Simulation summary

| compound | space group | system | theory | remark | result |
|---|---|---|---|---|---|
| clean Ru(0001) | - | (cyclopentadienyl)tris(dimethylamido)hafnium adsorbed on a full inhibitor layer of butylamine (bound by BuNH2 → C4H10N* + ½ H2; 2.5 per nm²), less one molecule per cell,, surface cell area 1.57 nm², p = 10 Pa | transition-state theory on rev-vdW-DF2//r2SCAN+rVV10 | not checked against measurements; with estimated vibrations | log10 of the equilibrium fractional coverage by the intact molecule, ignoring reactions (250 °C) -2.4 |
| indium gallium zinc oxide (InGaZnO$_4$) | P2/m | vacancy on the Ga sublattice adjacent to N substituting for O, ordered cation sublattice, most stable configuration taken separately for each charge state | HSE06 | the pair may not be bound; the supercell may bias an open shell's anisotropy; not checked against measurements | change in formation energy at a hydrostatic volume change of -1.5% (charge -3, Fermi level at the valence band top) 130 meV; change in formation energy at a hydrostatic volume change of +1.5% (charge -3, Fermi level at the valence band top) -167 meV; change in formation energy at -2% biaxial strain in the (001) plane (charge -3, Fermi level at the valence band top) 516 meV; change in formation energy at +2% biaxial strain in the (001) plane (charge -3, Fermi level at the valence band top) -609 meV; change in formation energy at -1% strain under uniaxial stress along [100] (charge -3, Fermi level at the valence band top) 41 meV; change in formation energy at +1% strain under uniaxial stress along [100] (charge -3, Fermi level at the valence band top) -49 meV |
| gaseous Ru(C2H4)(CO) | - | name: carbonyl(ethylene)ruthenium | ωB97X-D3(BJ) | a ground state's spin is unsure | zero-point energy 1.697 eV |
| gas-phase reaction InMe2(vinyl) → InHMe2 + C2H2 | - | - | r2SCAN-D4//PBE0-D3(BJ) | not checked against measurements | activation enthalpy at 298 K (one step) 200.1 kJ/mol |